Calculated properties

- Tl2NdSmS4 (space group P2/m): r2SCAN+rVV10 distance to the next valence band 0.65 eV
- Y2MgS3 (space group I4/mmm): r2SCAN mean Bader charge (Y) 1.70 e, mean Bader charge (Mg) 1.71 e, mean Bader charge (S) -1.71 e